formula  symmetry  system  theory  result
Fe2Pt3Co3  No. 115  neutral cobalt vacancy (V_Co) (next to 4 Co, 4 Fe and 4 Pt), 32 atoms per supercell, pure elements as reference  PET-OMat-S (machine-learned potential)  defect formation energy 1.78 eV
dizirconium silicide  No. 140  (101) surface, 6.2 Å thick layer  PET-OMat-S (machine-learned potential)  specific surface energy 1.84 J/m^2
RbO3Br  No. 160  -  SevenNet-l3i5 (machine-learned potential)  volume per atom 19.8 Å³/atom
tetragonal tin difluoride  -  antimony incorporated on the tin sublattice (Sb_Sn), on 1 of 8 sublattice sites  revPBE  theoretical widest gap in the density of states around E_F 2.146 eV; theoretical occupied-unoccupied gap 0.506 eV